At the r²SCAN+DMFT at 600 K with J = 1.1 eV and a fixed double counting level, TiMoMn2 in Fm-3m (j: 1.1, double counting: fixed, bands: r2scan, kelvin: 600) shows a percentage of magnetic-ion-derived states at the poorer edge of the DMFT gap Eg, reported as 0 if Eg is zero or set by a wide band of 0.00 %. According to r²SCAN+rVV10, Mo5NiP2 in P-4 has an E_form of -0.38 eV atom⁻¹. According to DFT-r2SCAN, Tl3Cu8Co2S8 in I4/mmm has a theoretical VBM–CBM gap of 0.00 eV. At the DFT-r2SCAN level, AlB8 in C2/m shows a ΔE vs. competing phases of 22 meV per atom, a cohesion energy of 5.92 eV atom⁻¹ and a DOS at EF of 0.02 per eV per atom. According to DFT-r2SCAN, CuO in P4/mbm has a ρ of 6.51 g cm⁻³ and a DOS at EF of 0.054 per eV per atom. Experiment gives CuO (tenorite, C2/c) a density of 6.508 g/cm³ (299 K). According to DFT-r2SCAN, ThFe3Ni2 in P6/mmm has a ρ of 9.63 g cm⁻³, a ΔE vs. competing phases of 90 meV per atom, a cohesion energy of 4.99 eV atom⁻¹ and a DOS at EF of 0.83 per eV per atom. At the DFT-HSE06 level, ZnNiO2 in I41/amd shows a theoretical min. direct gap of 3.43 eV, a ρ of 6.87 g cm⁻³ and a ΔE vs. competing phases of 70 meV per atom. According to r²SCAN+rVV10, Cd2TeSe in Pna21 has a volume of 31.4 Å^3/atom. According to r²SCAN+DMFT at 600 K with a fixed double counting, Hf5NbC6 in C2/m has a percentage of magnetic-ion-derived states at the poorer edge of the DMFT gap Eg, reported as 0 if Eg is zero or set by a wide band of 0.00 %. At the DFT-PBEsol level, HfWN3 in Pnma shows an E_form of -1.01 eV atom⁻¹. At the DFT-PBEsol level, Re6MnB3 in P63mc shows a total magnetic moment per atom of 0.00 μB/atom. According to r²SCAN+U, Co2O3 in C2/m has an E_form of -1.11 eV atom⁻¹. At the r²SCAN+rVV10 level, TaCN3 in Cmc21 shows an E_form of -0.49 eV atom⁻¹. At the DFT-r2SCAN level, VO2F in P1 shows a rigidity modulus of 41 GPa and a Young's modulus of elasticity of 85 GPa. At the r²SCAN+rVV10 level, ZnGaSe2 in Pm shows a ρ of 5.13 g cm⁻³, a ΔE vs. competing phases of 53 meV per atom and a cohesion energy of 3.23 eV atom⁻¹. At the r²SCAN+rVV10 level, RuNb2O7 in Pnna shows a total magnetic moment per atom of 0.00 μB/atom.